decomposition of adsorbed TaCl5 to adsorbed TaCl4 and adsorbed Cl on silicon-terminated TaSi2(10-12) with 11.8 preadsorbed silicon atoms per square nanometer, 1.53 nm² cell by harmonic transition-state theory on RPBE//rev-vdW-DF2 (remark: may be too fast, as any rise to the separated fragments isn't counted) -> log10 of the probability of reaction per surface impingement from the gas at 300 °C -4.4
reaction Ru(dmpd)2* → Ru(CH3C(CH)CHC(CH2)CH3)(dmpd)* + H* on Ru(0001) precovered with 1.3 dmpd per nm², 1.59 nm² cell, dmpd: 2,4-dimethylpentadienyl by harmonic transition-state theory on rev-vdW-DF2 (remark: this method missed its lab check on clean surfaces' barriers; any barrier to entering the layer is left out; may be too fast, as any rise to the separated fragments isn't counted) -> log10 of the reactive sticking coefficient at 300 °C, neglecting site blocking by the layer 0.0
reaction SiH3N(CH3)2* → SiH2N(CH3)2* + H* on Si-terminated NbSi2(10-12) precovered with 3.9 N(CH3)2 per nm², 1.53 nm² cell by harmonic transition-state theory on rev-vdW-DF2 (remark: this method missed its lab check on clean surfaces' barriers; the layer rearranges into a higher form than its reference, and a lower one may exist; getting through the layer probably has a higher barrier; no saddle, as the path falls straight to the products; may be too fast, as any rise to the separated fragments isn't counted) -> log10 of the reactive sticking coefficient at 300 °C, neglecting site blocking by the layer -2.5
HCOOH* → COOH* + H* on Ir(111) precovered with 3.9 CO/nm², 1.03 nm² cell by harmonic transition-state theory on r2SCAN+rVV10//rev-vdW-DF2 (remark: the same calculation in rev-vdW-DF2 missed its lab check on clean surfaces' barriers; any barrier to entering the layer is left out) -> log10 of the reactive sticking coefficient at 300 °C, neglecting site blocking by the layer -2.5
cleavage of adsorbed SiH3N(CH3)2 to adsorbed SiH2N(CH3)2 plus adsorbed H on Ni/Si-terminated NiSi(111) precovered to 1.9 dmap per nm², 1.54 nm² cell, dmap: 1-dimethylamino-2-propoxide by harmonic transition-state theory on r2SCAN+rVV10//rev-vdW-DF2 (remark: the same calculation in rev-vdW-DF2 missed its lab check on clean surfaces' barriers; the layer has a lower arrangement that the search missed; any barrier to entering the layer is left out; may be too fast, as any rise to the separated fragments isn't counted) -> log10 of the reactive sticking coefficient at 300 °C, neglecting site blocking by the layer 0.0
HI* → H* + I* on CH2CHCHCH2-precovered Mo(110) (1.8 CH2CHCHCH2/nm²), 1.12 nm² cell by harmonic transition-state theory on r2SCAN+rVV10//rev-vdW-DF2 (remark: the same calculation in rev-vdW-DF2 missed its lab check on clean surfaces' barriers; the layer has a lower arrangement that the search missed; any barrier to entering the layer is left out; the saddle is mainly another motion than the bond's breaking) -> log10 of the reactive sticking coefficient at 300 °C, neglecting site blocking by the layer 0.0
the reaction Ti(N(CH3)2)2Cl2* → Ti(N(CH3)2)Cl2* + N(CH3)2* on Al-terminated γ-TiAl(110) precovered with 6.6 H per nm², 1.37 nm² cell by harmonic transition-state theory on optB88-vdW//rev-vdW-DF2 (remark: the same calculation in rev-vdW-DF2 missed its lab check on clean surfaces' barriers; counts from the reactant's rearranged layer; may be too fast, as any rise to the separated fragments isn't counted) -> log10 of the reactive sticking coefficient at 300 °C, neglecting site blocking by the layer 0.0
dissociation of adsorbed RhH(PF3)4 to adsorbed RhH(PF3)3 and PF3 on the Rh(111) surface with CO preadsorbed at a coverage of 5.7 nm⁻², 1.57 nm² cell by harmonic transition-state theory on rev-vdW-DF2 (remark: this method missed its lab check on clean surfaces' barriers; any barrier to entering the layer is left out; may be too fast, as any rise to the separated fragments isn't counted) -> log10 of the reactive sticking coefficient at 300 °C, neglecting site blocking by the layer 0.0
SiH2I2(a) → SiHI2(a) + H(a) on Si-terminated t-MoSi2(112) predosed to a coverage of 5.6 I atoms/nm², 1.24 nm² cell by harmonic transition-state theory on optB88-vdW//rev-vdW-DF2 (remark: the same calculation in rev-vdW-DF2 missed its lab check on clean surfaces' barriers; the barrier may be far too high, as the path may not begin at the reactant's lowest pose; the surface itself rearranges; the layer rearranges into a higher form than its reference, and a lower one may exist; the search may have missed a lower arrangement of the layer) -> log10 of the reactive sticking coefficient at 300 °C, neglecting site blocking by the layer -12.0
reaction Ti(N(CH3)2)3(Cp)* → Ti(cyclo[CCHCHCHCH])(N(CH3)2)3* + H* on Si-terminated C54-TiSi2(111) precovered with 17.6 Ti per nm², 1.82 nm² cell by harmonic transition-state theory on optB88-vdW//rev-vdW-DF2 (remark: the same calculation in rev-vdW-DF2 missed its lab check on clean surfaces' barriers; the program warned about an electronic state; may be too fast, as any rise to the separated fragments isn't counted) -> log10 of the probability of reaction per surface impingement from the gas at 300 °C 0.0
dissociation of adsorbed SiHCl3 into adsorbed SiCl3 and adsorbed H on the Si-terminated (011) surface of IrSi (b < a < c setting) precovered with 5.1 F per nm², 1.57 nm² cell by harmonic transition-state theory on RPBE//rev-vdW-DF2 (remark: any barrier to entering the layer is left out; may be too fast, as any rise to the separated fragments isn't counted) -> log10 of the reactive sticking coefficient at 300 °C, neglecting site blocking by the layer -13.2
elementary step RhCl3* → Cl* + RhCl2* on an Si-terminated MnP-type RhSi(011) slab (lattice setting b < a < c) carrying 12.6 preadsorbed Si per nm², 1.58 nm² cell by harmonic transition-state theory on rev-vdW-DF2 (remark: this method missed its lab check on clean surfaces' barriers; the surface itself rearranges; the layer rearranges into a higher form than its reference, and a lower one may exist; the search may have missed a lower arrangement of the layer; only an estimate, as no saddle converged; may be too fast, as any rise to the separated fragments isn't counted) -> log10 of the probability of reaction per surface impingement from the gas at 300 °C 0.0
the reaction SiHCl3* → SiHCl2* + Cl* on Si-terminated CoSi2(111) precovered with 9.0 Cl per nm², 1.12 nm² cell by harmonic transition-state theory on r2SCAN+rVV10//rev-vdW-DF2 (remark: the same calculation in rev-vdW-DF2 missed its lab check on clean surfaces' barriers; the barrier may be too high, as the path starts above the reactants' lowest state; the saddle has no imaginary mode on a rigid slab; may include a further rebuilding of the surface; the saddle is mainly another motion than the bond's breaking) -> log10 of the reactive sticking coefficient at 300 °C, neglecting site blocking by the layer -31.9
Si3H8* dissociation to SiH3SiH2SiH2* + H* on the (100) face of Ni-terminated δ-Ni2Si, axes chosen so that b < a < c, carrying 5.7 Cl per nm², 1.05 nm² cell by harmonic transition-state theory on RPBE//rev-vdW-DF2 -> log10 of the reactive sticking coefficient at 300 °C, neglecting site blocking by the layer -10.7
reaction Al(CH3CH(CH2)CH3)2(Me-amd)* → Al(CH3CH(CH2)CH3)2* + Me-amd* on Al-terminated θ-CuAl2(001), Me-amd: N,N'-dimethylacetamidinate by harmonic transition-state theory on r2SCAN+rVV10//rev-vdW-DF2 (remark: the same calculation in rev-vdW-DF2 missed its lab check on barriers; the path may rise further; only an estimate, as no saddle converged) -> log10 of the probability of reaction per surface impingement from the gas at 300 °C -0.2
the reaction SiH4* → SiH3* + H* on Si-terminated NiSi2(111) precovered with 5.2 CH2CHCH2 per nm², 1.15 nm² cell by harmonic transition-state theory on optB88-vdW//rev-vdW-DF2 (remark: the same calculation in rev-vdW-DF2 missed its lab check on clean surfaces' barriers; the layer has a lower arrangement that the search missed; the surface itself rearranges; the search may have missed a lower arrangement of the layer) -> log10 of the reactive sticking coefficient at 300 °C, neglecting site blocking by the layer -13.2
reaction ScCp2Cl* → ScCpCl* + (Cp)* on Al/Sc-terminated Al3Sc(111) precovered with 10.3 Sc per nm², 2.03 nm² cell by harmonic transition-state theory on r2SCAN+rVV10//rev-vdW-DF2 (remark: the same calculation in rev-vdW-DF2 missed its lab check on clean surfaces' barriers; may include the slab's own magnetism; the program warned about an electronic state; DFT didn't follow the whole path; may be too fast, as any rise to the separated fragments isn't counted) -> log10 of the probability of reaction per surface impingement from the gas at 300 °C 0.0
HF* → F* + H* on Si-terminated tetragonal WSi2(112) with 16.9 F/nm² precoverage, 1.24 nm² cell by harmonic transition-state theory on RPBE//rev-vdW-DF2 (remark: the layer has a lower arrangement that the search missed; the surface itself rearranges; may include a further rebuilding of the surface) -> log10 of the reactive sticking coefficient at 300 °C, neglecting site blocking by the layer -14.9
the reaction Pt(CH3)3(Cp)* → Pt(CH3)3* + (Cp)* on Si-terminated PtSi(011) (axes b < a < c) precovered with 17.7 Pt per nm², 1.58 nm² cell by harmonic transition-state theory on optB88-vdW//rev-vdW-DF2 (remark: the same calculation in rev-vdW-DF2 missed its lab check on clean surfaces' barriers; the barrier may be far too high, as the path may not begin at the reactant's lowest pose; the surface itself rearranges; may be too fast, as any rise to the separated fragments isn't counted) -> log10 of the probability of reaction per surface impingement from the gas at 300 °C 0.0
RuCl4* → RuCl3* + Cl* over RuSi(110) in the CsCl structure type, Ru/Si-terminated, carrying 4.1 N(CH3)2/nm², 0.97 nm² cell by harmonic transition-state theory on r2SCAN+rVV10//rev-vdW-DF2 (remark: the same calculation in rev-vdW-DF2 missed its lab check on clean surfaces' barriers; the saddle has no imaginary mode on a rigid slab; the surface itself rearranges; the layer rearranges into a higher form than its reference, and a lower one may exist; any barrier to entering the layer is left out; may be too fast, as any rise to the separated fragments isn't counted; may be bound too weakly, as this method favours another spin) -> log10 of the reactive sticking coefficient at 300 °C, neglecting site blocking by the layer 0.0
dissociation of RuH2(PF3)4* into RuH2(PF3)3* and PF3* on the Al-terminated RuAl(100) slab precovered by CH3CH(CH2)CH3 at 1.9 per nm², 1.61 nm² cell by harmonic transition-state theory on optB88-vdW//rev-vdW-DF2 (remark: the same calculation in rev-vdW-DF2 missed its lab check on clean surfaces' barriers; any barrier to entering the layer is left out; may be too fast, as any rise to the separated fragments isn't counted; further bonds break past the saddle) -> log10 of the reactive sticking coefficient at 300 °C, neglecting site blocking by the layer 0.0
dissociation of SiH3N(CH3)2* into N(CH3)2* and SiH3* on the Si-terminated Mo3Si(110) slab precovered by PF3 at 3.7 per nm², 1.35 nm² cell by harmonic transition-state theory on optB88-vdW//rev-vdW-DF2 (remark: the same calculation in rev-vdW-DF2 missed its lab check on clean surfaces' barriers; may be too fast, as any rise to the separated fragments isn't counted) -> log10 of the reactive sticking coefficient at 300 °C, neglecting site blocking by the layer -5.4
CH3CCH* → CH3CC* + H* on Al/Ni-terminated NiAl(110) with 5.3 preadsorbed Al(CH3) per nm², 0.94 nm² cell by harmonic transition-state theory on r2SCAN+rVV10//rev-vdW-DF2 (remark: the same calculation in rev-vdW-DF2 missed its lab check on clean surfaces' barriers; the layer rearranges into a higher form than its reference, and a lower one may exist; any barrier to entering the layer is left out) -> log10 of the reactive sticking coefficient at 300 °C, neglecting site blocking by the layer -0.1